Calculated properties

According to DFT (PBEsol), a germanium atom occupying a gallium lattice site in Ga$_{2}$SiS [I$\bar{4}$2d, tetragonal] (1 in 20) has a substitution energy of 1.2 eV.

At the DFT (LDA) level, a zinc atom occupying a silicon lattice site in Ir$_{2}$Si [Pnma, orthorhombic] (1 in 8) (remark: doubtful: it includes the strain energy of another functional's geometry) shows a substitution energy of 1.5 eV.

At the BEEF-vdW level, an arsenic atom occupying a germanium lattice site (next to 2 Ge and 2 Sn) in ordered Sn$_{0.5}$Ge$_{0.5}$ [P$\bar{4}$m2, tetragonal] (1 in 16) (remark: doubtful) shows a substitution energy of 0.0 eV.

According to HSE06+D3(BJ), a selenium atom occupying a molybdenum lattice site in 3R-molybdenum disulfide (1 in 12) (remark: doubtful: it includes the strain energy of another functional's geometry) has a substitution energy of 6.8 eV.

At the DFT (r2SCAN) level, a mercury atom occupying an indium lattice site (site 1 of 2) in monoclinic indium vanadate [C2/m, monoclinic] (1 in 4) shows a substitution energy of 5.3 eV.

According to hybrid DFT (HSE06), Sb substituting for Se in MgAl2Se4 [I-42m] (1 in 20) has a substitution energy of 2.5 eV.

At the r2SCAN+rVV10 level, a potassium atom occupying a cesium lattice site in ordered Cs$_{0.5}$Rb$_{0.5}$H [P4/mmm, tetragonal] (1 in 8) (remark: doubtful: it includes the strain energy of another functional's geometry) shows a substitution energy of 0.2 eV.

At the DFT (LDA) level, Ga substituting for B in a sheet of AgBSe2 (1 in 8) (remark: doubtful: it includes the strain energy of another functional's geometry) shows a substitution energy of -0.8 eV.

According to DFT (PBEsol), a sulfur atom occupying an oxygen lattice site in lutetium oxide [R$\bar{3}$c, rhombohedral] (1 in 18) has a substitution energy of 3.4 eV.

At the AM05 level, a sulfur atom occupying a phosphorus lattice site (next to 4 Al) in ordered In$_{0.4}$Al$_{0.6}$P$_{0.4}$As$_{0.6}$ [Cm, monoclinic] (1 in 6) (remark: doubtful: it includes the strain energy of another functional's geometry) shows a substitution energy of 0.4 eV.

At the DFT (r2SCAN) level, a nitrogen atom occupying a sulfur lattice site (4-fold site) in Fe$_{2}$AgS$_{3}$ [Cmce, orthorhombic] (1 in 12) (remark: doubtful: the cells may be in different spin or electronic states, so their differences needn't come from the stated change) shows a substitution energy of 1.2 eV.

At the r2SCAN+D3(BJ) level, a gallium atom occupying a tin lattice site in Zr$_{6}$AuSn [Pm$\bar{3}$, cubic] (1 in 4) shows a substitution energy of 0.3 eV.

According to rev-vdW-DF2, a zirconium atom occupying a niobium lattice site in TaNbN [P$\bar{3}$m1, trigonal] (1 in 8) (remark: doubtful: it includes the strain energy of another functional's geometry) has a substitution energy of -0.6 eV.

According to DFT (r2SCAN), Fe substituting for Cu in Zr5CuSb3 [P63/mcm] (1 in 4) has a substitution energy of 1.2 eV.

At the DFT (LDA) level, P substituting for S (site 1 of 2) in GaSH [P1] (1 in 8) (remark: doubtful: it includes the strain energy of another functional's geometry) shows a substitution energy of 2.2 eV.

At the r2SCAN+rVV10 level, an iron atom occupying a silicon lattice site (site 2 of 2) in 4H-silicon carbide [P6$_{3}$mc, hexagonal] (1 in 16) shows a substitution energy of 3.9 eV.

At the SevenNet-l3i5 (machine-learned potential) level, a niobium atom occupying a zirconium lattice site in Zr$_{2}$MoFe$_{3}$ [R$\bar{3}$m, rhombohedral] (1 in 12) shows a substitution energy of 0.4 eV.

According to rev-vdW-DF2, a bismuth atom occupying a tin lattice site (site 2 of 3) in CaNb$_{6}$Sn$_{6}$ [P6/mmm, hexagonal] (1 in 18) (remark: doubtful: it includes the strain energy of another functional's geometry) has a substitution energy of 0.4 eV.

At the BLYP level, a zirconium atom occupying a tantalum lattice site in L12 TaRh$_{3}$ [Pm$\bar{3}$m, cubic] (1 in 8) (remark: doubtful: it includes the strain energy of another functional's geometry) shows a substitution energy of -0.7 eV.

According to optB88-vdW, a rubidium atom occupying a cesium lattice site in Cs$_{2}$PdH$_{2}$ [I4/mmm, tetragonal] (1 in 10) (remark: doubtful: it includes the strain energy of another functional's geometry) has a substitution energy of 0.1 eV.

At the DFT (r2SCAN) level, Bi substituting for Si (next to 5 Si, 4 Ta and 1 W) in TaWSi4 [C2/m] (1 in 24) shows a substitution energy of 3.5 eV.

At the DFT (LDA) level, a rhenium atom occupying a silicon lattice site in A15 trimolybdenum silicide (1 in 8) (remark: doubtful: it includes the strain energy of another functional's geometry) shows a substitution energy of 2.3 eV.

At the DFT (r2SCAN) level, Sr substituting for Ti in TiAu2 [I4/mmm] (1 in 9) (remark: doubtful: it includes the strain energy of another functional's geometry) shows a substitution energy of 1.1 eV.

According to WC, an iodine atom occupying a bromine lattice site (3-fold site) in ordered Cs$_{0.6}$Li$_{0.4}$Br [Cm, monoclinic] (1 in 15) (remark: doubtful: it includes the strain energy of another functional's geometry) has a substitution energy of 0.6 eV.